Crystal & Space group & Case & Method & Remark & Result \\
\hline
a-InGaZnO (In:Ga:Zn = 3:2:1) with one O atom replaced by Cl & - & Fermi level at the CB minimum, reservoirs ½Cl2 and ½O2 & r²SCAN & a learned potential made the glass; not checked against measurements & standard deviation over sites of the formation energy (charge +1) 0.54 eV \\
clean InN(10-10) & - & reaction Si2H6(g) → SiH3* + SiH3* (dissociative adsorption; SiH3 goes to the N atom and SiH3 to the In atom) at two bonded surface atoms (bare In and bare N), 1.61 nm² cell & r²SCAN+rVV10 & not checked against measurements & reaction energy (from the separated reactants to the product) -3.14 eV \\
aqueous oxidation of the Si-B bond of Si(OH)3-BH3⁻ (a cluster model of boron-doped silicon) by HO2⁻ & - & oxidation by a one-step mechanism, 1 mol dm⁻³ etchant, 3 explicit water molecules added & PBE0-D3(BJ)/SMD//B3LYP-D4 & this method missed its lab check; continuum solvation is poor at so high a charge & Gibbs energy barrier at 25 °C (largest rise from the reactants or any minimum reached first) 76.8 kJ/mol; log10 of the Eyring rate per bond in s⁻¹ (25 °C, 1 mol/L of etchant) -0.7 \\
AlTa2C & P63/mmc & Cl bound to the Ta vacancy, 3 Al and 1 Ta around the chlorine atom & r²SCAN & - & Bader charge of Cl -1.08 e; Bader volume of Cl 20.6 Å³ \\
Al(Me-amd)(CH3)2 adsorbed on Al-terminated θ-CuAl2(001) & - & Me-amd: N,N'-dimethylacetamidinate & detailed balance with unit sticking on r²SCAN+rVV10//rev-vdW-DF2 & the same calculation in rev-vdW-DF2 missed its lab check on binding energies; some starts fell apart, so it may be short-lived & log10 of the desorption rate constant in s⁻¹ (200 °C) 0.6 \\
second intermediate in the aqueous cleavage of the W-N bond of WO2(OH)-NHWO2OH (a cluster model of the oxidised surface of a nitride of W) by HO2⁻ (keeping its O-O bond) & - & 3 further explicit waters, etchant at 1 mol/L, a path on which the metal first binds the new group; at this point: with the bond whole and a new group other than water on the metal & ωB97M-V/SMD//B3LYP-D4 & - & W-N Wiberg bond order (bond to the leaving group) 0.52; intrinsic atomic orbital charge on the central W 2.05 e; intrinsic atomic orbital charge on the leaving N -0.98 e \\
Cl-passivated 2×1 Ge(100) surface with each dimer atom capped by a single Cl & - & recoil ejection of Cl from the surface, Cl recoil at polar 25° from the outward normal, random open azimuth, Cl outermost with 1 Cl-Ge bond to the surface, 1.28 nm² slab cell, 0 K & r²SCAN+rVV10 on r²SCAN geometries & the same calculation in r2SCAN missed its lab check on differences between elements' cohesive energies & frozen-atom removal energy (to take neutral Cl far away with every atom frozen) 3.63 eV \\
amorphous In3GaZn2O8 with an amorphous Al2O3 overlayer & - & O atom (bonded to 2 Ga at 1.89 Å and 1 In at 2.15 Å; 4.5 Å from the defect's centre; 1.1 Å into the amorphous In3GaZn2O8 from the interface) at an O vacancy (charge +2; 1.1 Å into the amorphous In3GaZn2O8 from the interface) in a stack & r²SCAN ΔSCF on HSE06 geometries & atoms' shifts narrowly missed their lab check; one small model of the interface; includes a wider rearrangement of the stack; not converged with the cell's size & core-level O 1s binding-energy shift (relative to the same atom without the defect) 1.27 eV \\
zincblende AlAs & - & silicon-silicon pair (SiAl–SiAl), lowest-energy structure taken separately for each charge & r²SCAN & not checked against measurements & lowest principal value of the elastic dipole (positive if it expands the crystal) (charge 0) -4.6 eV; middle principal value of the elastic dipole (positive if it expands the crystal) (charge 0) -4.5 eV; highest principal value of the elastic dipole (positive if it expands the crystal) (charge 0) 1.9 eV \\
wurtzite GaN & - & nitrogen-iron pair (N_i–Fe_Ga), M_tot = 4 μ_B at q = +2, M_tot = 3 μ_B at q = +1 & HISS & may be a broken-symmetry spin state & mass-weighted displacement ΔQ between the charge states (+2/+1) 3.17 amu^½ Å; largest displacement of an atom between the charge states (+2/+1) 0.30 Å \\
amorphous gallium zinc oxide with an atomic Ga:Zn ratio of 1:5 & - & O atom (neighbours Zn at 1.92 Å (which has 5 O), Zn at 1.94 Å (4 O), Ga at 1.95 Å (4 O), Zn at 2.02 Å (4 O); 3.64 Å from the defect) at interstitial H (charge -1; as H on metal; nearest metals Zn at 1.6 Å, Ga at 1.7 Å, Ga at 3.1 Å, Zn at 3.2 Å and Zn at 3.4 Å) & r²SCAN & not checked against measurements; a learned potential made the glass; usually not the lowest form at this charge; without the cell's charged background, about 0.2 eV higher per unit of positive charge; with the core hole its sign may differ & initial-state O 1s binding-energy shift (relative to its element's mean in the defect-free film) -0.23 eV; initial-state O 1s binding-energy shift (relative to the same atom without the defect) -0.74 eV \\
orthorhombic Hf0.5Zr0.5O2(100) slab supported on non-crystalline SiO2 & - & Si atom (bonded to 3 O at 1.62 to 2.17 Å and 1 H at 1.64 Å; bonded to the added H; 0.2 Å into the amorphous SiO2 from the interface) at an O vacancy with added 2 H (charge -2; 0.1 Å into the amorphous SiO2 from the interface) in a stack & HSE06 ΔSCF & atoms' shifts narrowly missed their lab check; one small model of the interface; the alloy is an ordered stand-in; the frozen core made Si's shifts 12% too large in test molecules & core-level Si 2p binding-energy shift (relative to the mean line inside the amorphous SiO2 without the defect) -2.48 eV \\
the gas-phase dissociation Co(CO)2(NO)(NCMe)⁻ (in loosely held pieces) → Co(CO)2(NCMe) + NO⁻ & - & NCMe: acetonitrile & ωB97M-V//ωB97X-D3(BJ) & not checked against measurements; the ion may have a lower form; spin-contaminated & dissociation energy at 0 K 2.47 eV \\
cyclo[C(CHCH2)CHCHCHCH]* → cyclo[C(CHCH)CHCHCHCH]* + H* on the Al-terminated (10-11) surface of Ni2Al3 & - & - & RPBE//rev-vdW-DF2 & not checked against measurements & reaction energy (each species adsorbed separately) 0.44 eV \\
α-Ga2O3 (R-3c) doped with Mo on 3.12% of the Ga sites (1.3×10²¹ cm⁻³) & - & periodic neutral impurities, r2SCAN lattice of the undoped host, spin-orbit coupling neglected & r²SCAN & not checked against measurements & computed mean energy of the majority-spin impurity band in the gap (above the valence band edge) 2.80 eV; computed bottom of the majority-spin impurity band in the gap (above the valence band edge) 2.75 eV; computed top of the majority-spin impurity band in the gap (above the valence band edge) 2.88 eV; filling of the majority-spin impurity band in the gap 100 %; share on Mo of the majority-spin impurity band in the gap 79 %; share on Mo's neighbors of the majority-spin impurity band in the gap 13 % \\
Ir(111)-(2×2) with 0.25 ML of O in fcc sites & - & Br atom (in Br3Ti; bonded to Ti, and to Ir of the surface; one of 2 alike) of reacted TiBr4 (split into Br3Ti (on Ir and O) and Br (on Ir)), coverage = 0.98/nm2 & PBEsol ΔSCF on r²SCAN+rVV10 geometries & its lab check passed, but had no case like this; other products may be lower & core-level Br 3d5/2 binding energy (from the Fermi level, calibrated to one measured line) 68.29 eV \\
amorphous Ga-Zn oxide (Ga:Zn = 5:1) & - & O atom (bonded to 2 Ga and 2 Zn at 1.84 to 2.22 Å), defect-free, quenched sample 3 & r²SCAN with semicore states & such values missed their lab check; a learned potential made the glass; the sign means little, as η is near 1 & quadrupole coupling C_Q of ¹⁷O 3.71 MHz \\
S diffusion in the Σ9 symmetric tilt grain boundary of fcc Cu with (114) boundary plane and [1-10] tilt axis & - & - & GGA-PBEsol & the same calculation in r2SCAN missed its lab check & energy of the substitutional S above the most stable state of S there 0.00 eV; energy of the pair of substitutional S and a vacancy on Cu sites above the most stable state of S there 0.61 eV; energy of the S interstitial or interstitialcy above the most stable state of S there 0.95 eV \\
rutile SnO2 & P42/mnm & zinc-nitrogen pair (ZnSn–NO), charge +2, spin 1/2, about C1 symmetry, nucleus: Sn with 6 O at 2.03 to 2.21 Å, 3.06 Å from the atom with the most spin & r²SCAN on HSE06 geometries & - & net spin on the atom (in its Voronoi cell) 0.010 electrons \\
amorphous In-Zn oxide (In:Zn = 5:1) & - & In atom (bonded to 6 O at 2.12 to 2.23 Å), defect-free, quenched sample 7 & LAK on r²SCAN geometries & such values missed their lab check, which had only other elements; a learned potential made the glass & quadrupole coupling C_Q of ¹¹⁵In 156 MHz \\
Cu(iPr-amd) + NH2 → Cu(CH3CH(CH3)NC(CH3)NC(CH3)CH3) + NH3 in the gas phase & - & iPr-amd: N,N'-diisopropylacetamidinate & PW6B95-D3(BJ)//ωB97X-D3(BJ) & the same calculation in ωB97M-V missed its lab check on activation energies; the saddle lies below the separated products & activation enthalpy at 298 K (from separated reactants, doublet path) -131.3 kJ/mol \\
bare (010)-oriented β-Ga2O3 surface & - & N atom (bonded to 2 C, and to Ga of the surface) of intact adsorbed pyridine, coverage = 0.73/nm2 & r²SCAN ΔSCF on r²SCAN+rVV10 geometries & not checked against measurements; the surface is metastable, as it has a lower form; less sure, as electrons probably drifted into a level that the hole pulls down & core-level N 1s binding-energy shift (relative to N bonded to 2 C in gaseous pyridine) 1.66 eV; final-state (screening) part of the N 1s shift (relative to N bonded to 2 C in gaseous pyridine) -1.58 eV \\
HfSi2 & Cmcm & C49 structure, axes c < a < b, in shear on (010) along [100], other stresses relaxed & RPBE & not checked against measurements & engineering shear strain at the peak stress 21 % \\
amorphous In-Ga oxide (In:Ga = 1:1) & - & O atom (bonded to 2 In and 2 Ga; 3.28 Å from the defect) at interstitial H (charge -1; as a hydroxyl; nearest metals Ga at 2.3 Å, Ga at 2.6 Å, In at 2.6 Å, In at 2.9 Å and Ga at 3.1 Å) & LAK on r²SCAN geometries & such values missed their lab check; a learned potential made the glass; metals trap two of the electrons, and in HSE06 such forms are almost never as stable as charge +1; includes a lasting rearrangement of the glass & quadrupole coupling C_Q of ¹⁷O -3.17 MHz \\